1. diamond cubic Si, defect pair of a single vacancy and an interstitial H atom, charge 0, spin 1/2, about Cs symmetry, nucleus: Si with 4 Si at 2.36 Å, 3.8 Å from the atom with the most spin: PBEsol on HSE06 geometries net unpaired spin inside the atomic Voronoi polyhedron 0.036 electrons
2. 4H-SiC (P63mc), Ge on Si's site next to a vacancy of C, 4H polytype, charge +1, spin 1/2, on the hexagonal site of Si and the quasi-cubic site of C, about Cs symmetry, nucleus: Si with 4 C at 1.87 to 1.88 Å, 3.07 Å from the atom with the most spin: PBEsol on HSE06 geometries net unpaired spin inside the atomic Voronoi polyhedron 0.007 electrons